Simulation summary

Mg2Cd2Sn2Se5S (#8) by PET-OMat-S (machine-learned potential) -> formation enthalpy -0.7 eV/atom